| Formula | System | Theory | Remark | Result |
|---|---|---|---|---|
| nitrogen vacancy with an added hydrogen atom near the interface of Al2O3 deposited on Al0.25Ga0.75N(0001) | 1.5 Å from the Al2O3/Ga-face Al0.25Ga0.75N(0001) interface (interface 1), on the Al0.25Ga0.75N side | HSE06 | one site in one model; a metastable level; includes a wider rearrangement of the stack; its depth differs with its charge; this method missed its lab check | E_t − E_v (-1/-2), Al0.25Ga0.75N 3.66 eV |
| N vacancy with added H near the interface of Si3N4 on the polar faces of Al0.25Ga0.75N | interface 2 between Al0.25Ga0.75N (N face, (000-1)) and amorphous Si3N4, 1.4 Å into the Si3N4 | HSE06 | one site in one model; the passivant doesn't stay bonded at the defect; its depth differs with its charge; this method missed its lab check | E_t − E_v (+2/0), Al0.25Ga0.75N 2.91 eV |